DFT results

| crystal | space group | system | theory | energy of cleavage [J/m²] |
|---|---|---|---|---|
| HfZrV2S8 | C2/m | sheet, 1 layer | rVV10 | 0.4 |
| monoclinic S3Sb2 | P2_1/m, monoclinic | 2D form, 3-layer slab | r2SCAN+rVV10 | 0.4 |